Simulation summary

Crystal & Space group & System & Method & Result \\
\hline
tetragonal HfTaNb & I4mm, No. 107 & - & WC & density of states N(E) averaged over approximately EF ± 0.2 eV 1.332 states/eV per atom; average Fermi velocity 3.735 10⁵ m/s \\
orthorhombic Y2Pt4Ga3Si & C222, No. 21 & Pb dopant on a Ga site (4-fold site), 1 in every 9 substituted & HSE06 hybrid DFT & density of states N(E) averaged over approximately EF ± 0.4 eV 0.320 states/eV per atom \\